Computed values

TeS2 (tellurium disulfide) (space group P41212, No. 92) by HISS+SOC -> calculated band gap Eg 2.01 eV
CdSnO3 (space group Cmcm) by HSE -> calculated band gap Eg 2.38 eV; vs measured: CdSnO3 (perovskite): band gap = 3.0 eV
KNaSe (space group F-43m, No. 216) by HSE -> calculated band gap Eg 3.02 eV
AlPSSe3 (space group P1, No. 1) by r2SCAN-L -> calculated band gap Eg 1.61 eV
YTl2BiSe4 (space group P2/m, No. 10) by evGW0@r2SCAN -> calculated band gap Eg 0.97 eV
GeZr2S3Se3 (space group P3m1, No. 156), -0.75% equibiaxial strain in (10-10) by rVV10 -> calculated band gap Eg 0.00 eV
TaNb2Hg6In3 (space group Cmmm, No. 65) by HISS -> calculated band gap Eg 0.00 eV
Fr3CsPt2H4 (space group Amm2, No. 38), -1.5% equibiaxial strain in (100) by r2SCAN-L -> calculated band gap Eg 1.53 eV
CdSiS3 (space group R-3, No. 148) by evGW0@r2SCAN -> calculated band gap Eg 2.52 eV
K3WS4 (space group I-43m, No. 217) by r²SCAN -> calculated band gap Eg 0.00 eV
HfHgSe2 (space group P3m1, No. 156), in the HfHgS2 lattice by HSE -> calculated band gap Eg 0.41 eV
AuB (space group I4/mmm, No. 139) by BLYP -> calculated band gap Eg 0.00 eV